DFT results

Crystal; Space group; System; Method; Remark; Result
NaBiZrTiO6; Cm; -; revPBE; doubtful; reciprocal of the direction-averaged inverse hole effective mass 1.784 m_e
Bi2ScSbSe2Te4; Pm; -; MS2; -; reciprocal of the direction-averaged inverse hole effective mass 0.188 m_e
3R-MoS2; R3m; sheet, 3 layers; optB86b-vdW; -; reciprocal of the direction-averaged inverse hole effective mass 0.759 m_e
In2Al2As2SbP; Pm; -; DFT (PBE); doubtful; reciprocal of the direction-averaged inverse hole effective mass 0.363 m_e
Li4Ga2AlInO8; C2; -; DFT (PBE); -; "reciprocal of the direction-averaged inverse hole effective mass 1.794 m_e; ΔE_mix vs. C2221 Li2GaAlO4 and C2221 Li2GaInO4 8.391 meV/atom"
Mg4ZnS3Se2; Cm; -; DFT (PBEsol); -; reciprocal of the direction-averaged inverse hole effective mass 0.840 m_e
PbCdHgZn3Se6; Cm; -; rev-vdW-DF2; doubtful; reciprocal of the direction-averaged inverse hole effective mass 1.186 m_e
LiAgBa2F6; Fm-3m; -; PW91; doubtful; reciprocal of the direction-averaged inverse hole effective mass 3.340 m_e
1T-HfSe2; P-3m1; 2D form, 2-layer; rev-vdW-DF2; -; reciprocal of the direction-averaged inverse hole effective mass 0.181 m_e
TaVP2O10; Cm; -; PBE+U; -; "reciprocal of the direction-averaged inverse hole effective mass 2.635 m_e; ΔE_mix vs. C2/m VPO5 and C2/m TaPO5 9.464 meV/atom"
In2Al2P3As; Amm2; -; DFT (PBEsol); -; "reciprocal of the direction-averaged inverse hole effective mass 0.221 m_e; largest normal-mode wavenumber at the simulation cell's Brillouin-zone center 410.0 cm^-1"
sulvanite-type Cu3NbSe4; -; -; r2SCAN+D3(BJ)-ATM; -; "reciprocal of the direction-averaged inverse hole effective mass 0.623 m_e; largest normal-mode wavenumber at the simulation cell's Brillouin-zone center 317.3 cm^-1"
Hf2ZrS2Se4; Cm; -; TPSS; -; reciprocal of the direction-averaged inverse hole effective mass 0.348 m_e
Al4P2AsSb; Pm; -; revTPSS; -; reciprocal of the direction-averaged inverse hole effective mass 0.263 m_e
BiSb3Se2Te4; Cm; 2D form, 2-layer; r2SCAN+D3(BJ); -; reciprocal of the direction-averaged inverse hole effective mass 0.498 m_e
LuTlAsCl; R3m; -; DFT-LDA; -; reciprocal of the direction-averaged inverse hole effective mass 0.814 m_e
Ga3Al2PAs4; R3m; -; PBE+D3(BJ); -; reciprocal of the direction-averaged inverse hole effective mass 0.149 m_e
CsK3Tl4O4; P1; -; r2SCAN meta-GGA; -; "reciprocal of the direction-averaged inverse hole effective mass 1.951 m_e; largest normal-mode wavenumber at the simulation cell's Brillouin-zone center 370.8 cm^-1; ΔE_mix vs. C2/m KTlO and C2/m CsTlO 13.65 meV/atom"
SrZrO2; R3m; -; r2SCAN+rVV10; doubtful; reciprocal of the direction-averaged inverse hole effective mass 1.389 m_e
ScTaO4; C2/m; -; DFT (PBE); doubtful; reciprocal of the direction-averaged inverse hole effective mass 7.362 m_e
WSSe; P-3m1; 2D form, 1L; DFT-LDA; -; reciprocal of the direction-averaged inverse hole effective mass 0.456 m_e
SrPbHfTiO6; Pmm2; -; PBEsol+U; -; reciprocal of the direction-averaged inverse hole effective mass 0.545 m_e
WMoS4; Cm; -; PBE+D3(BJ); -; reciprocal of the direction-averaged inverse hole effective mass 0.670 m_e
MgZnBr4; P2/m; -; PBE+D3; -; reciprocal of the direction-averaged inverse hole effective mass 1.138 m_e